Calculated properties

Q: What does PBEsol on HSE06 geometries give for a Si dangling bond (backed by three Si, a model of the Pb1 centre) with added O (charge 0; spin moment 1 μB; 0.6 Å into the Si from the interface; nearest its centre are O at 0.8 Å, Si at 0.8 Å and Si at 2.3 Å) in a stack of SiO2 on Si(001) (remark: atoms' shifts narrowly missed their lab check; one small model of the interface; the defect has rebonded away from its first site)?
A: The initial-state shift in the 2p binding energy of one silicon atom caused by the defect centered 3.6 Å away is -0.01 eV, the initial-state shift in the 1s binding energy of one oxygen atom caused by the defect centered 3.7 Å away is -0.01 eV, the defect-induced Si 2p core-level binding energy shift (initial-state approximation, single atom at 3.8 Å from the defect centre, lower-valued of 2 groups there) is -0.18 eV, the initial-state Si 2p core-electron binding energy shift (ΔCEBE) induced by the defect on one atom lying 3.8 Å from its centre, the higher in value of 2 classes at that radius is 0.02 eV, the initial-state shift in the 1s binding energy of one oxygen atom caused by the defect centered 3.8 Å away is 0.05 eV and the initial-state shift in the 2p binding energy of one silicon atom caused by the defect centered 3.9 Å away is -0.15 eV.

Q: What does ωB97M-V//ωB97X-D3(BJ) give for the gas-phase dissociative ionization e⁻ + SePhCl → SePh + Cl⁺ + 2 e⁻ (remark: not checked against measurements)?
A: The thermochemical reaction threshold ΔE(0 K) is 15.47 eV.

Task: estimate the PBE0-D3(BJ) on r2SCAN+rVV10 geometries result for one Ne atom in a-MgSiO3 (most stable site in a single supercell, center 2.51 Å from the nearest unperturbed host atom, shortest guest–host distance d(Ne–Mg) = 2.49 Å) (remark: not checked against measurements; a learned potential made the glass; bonds of the glass change).
Answer: dissolution energy (referenced to the free gas, negative if favorable) 0.00 eV

Task: estimate the hybrid DFT (HSE06) result for interstitial F in a non-crystalline In-Ga-Zn mixed oxide (In:Ga:Zn = 3:1:1 by moles of metal) (site where it relaxes to a fluoride ion in charge state -1, F coordinated to two In atoms at 2.11 and 2.24 Å, EF at the CBM, relative to ½F2) (remark: a learned potential made the glass; not checked against measurements; one site in one model).
Answer: E_form, charge state -1 -2.92 eV

Q: What does ωB97X-D3(BJ) give for the gas-phase oxidative addition Rh(EtCp) + PH3 → RhH(EtCp)(PH2)?
A: The P–H distance in the product (broken bond) is 2.37 angstrom, the Mayer bond index for the cleaved P-H bond in the product is 0.10, the new Rh–P bond length in the product is 2.15 angstrom, the Mayer bond order of the product's new rhodium–phosphorus bond is 1.29, the new Rh–H bond length in the product is 1.57 angstrom and the Mayer bond order of the product's new rhodium–hydrogen bond is 0.83.

Task: estimate the DFT (PBEsol) result for a-Ta30Si45C25 (formed by rapid cooling of the melt) (remark: some light atoms bonded to each other; not fully relaxed; a learned potential made the glass).
Answer: typical nearest-neighbour C–C separation 2.76 angstrom, typical nearest-neighbour distance from C to Ta 2.14 angstrom, typical nearest-neighbour distance from C to Si 1.91 angstrom, typical nearest-neighbour Ta–Ta separation 2.96 angstrom, typical nearest-neighbour distance from Ta to Si 2.59 angstrom and typical nearest-neighbour Si–Si separation 2.42 angstrom

Task: estimate the DFT (r2SCAN) result for a Zn atom (bonded to 5 O; 3.70 Å from the defect) at interstitial H (charge -1; as H on metal; nearest metals Zn at 1.6 Å, In at 2.2 Å, Zn at 2.6 Å, Ga at 2.7 Å and Ga at 3.1 Å) in amorphous mixed oxide of indium, gallium and zinc in the atomic proportions 1:3:6 (remark: not checked against measurements; a learned potential made the glass; usually not the lowest form at this charge; includes a lasting rearrangement of the glass; without the cell's charged background, about 0.2 eV higher per unit of positive charge; with the core hole its sign may differ).
Answer: initial-state ΔBE(Zn 1s) vs. the Zn mean in the defect-free film 0.17 eV and initial-state Zn 1s core-level binding energy shift relative to the same atom in the defect-free structure 0.00 eV

Task: estimate the LAK on r2SCAN geometries result for an O atom (neighbours Ga at 1.82 Å (which has 5 O), Zn at 1.90 Å (4 O), In at 2.12 Å (6 O); 4.23 Å from the defect) at an O vacancy holding one H (charge 0; as H on metal; the missing O was bonded to 3 Ga and 1 Zn; nearest metals Ga at 1.7 Å, Ga at 1.9 Å, Ga at 2.5 Å, Zn at 2.7 Å and Ga at 3.6 Å) in amorphous mixed oxide of indium, gallium and zinc in the atomic proportions 1:4:1 (remark: a learned potential made the glass; it may ionize in a larger cell; this form is never the stable one in HSE06).
Answer: s-orbital spin population in the atom's PAW sphere 0.009 electrons and p-orbital spin population in the atom's PAW sphere 0.051 electrons